SrCa in R-3m
functional: PET-OMat-S (machine-learned potential)
Debye temperature from elastic constants: 152.3 K